WNbS3Te (P3m1) by LDA (remark: doubtful: it includes the strain energy of another functional's geometry) => formation enthalpy -0.9 eV atom⁻¹